* rubidium orthoborate (P6̄2m): rev-vdW-DF2 density 1.36 g/cm³
* HfTa3Se2 (P4mm): r2SCAN+rVV10 volume 19.4 Å³ per atom
* Y2Cr3O12 (C222): r2SCAN+U formation energy -2.33 eV per atom
* LiFe6PdN2 (P4/mmm): DFT-r2SCAN largest atomic moment 3.03 μB, magnetisation 1.76 T, size of the spin polarisation at Fermi level 63 %, lead of parallel spins over the best other order 28 meV per magnetic atom
* Rb₂MgCrF₆ (P4/mmm): r2SCAN+U density 4.22 g/cm³, energy above competing phases 36 meV/atom
* Na2LuBiS4 (P2/m): r2SCAN+rVV10 volume 22.4 Å³ per atom
* Fe(OH)Cl (Cmc21): DFT-r2SCAN spin polarisation of a current along its best direction 0.0 %, largest altermagnetic splitting 0.00 eV, mean altermagnetic splitting 0.000 eV, lead of the best altermagnetic order over the best other -0.5 meV per magnetic atom
* LuSeI (Pmmn): DFT-r2SCAN density 5.91 g/cm³, energy above competing phases -12 meV/atom, cohesive energy 4.57 eV/atom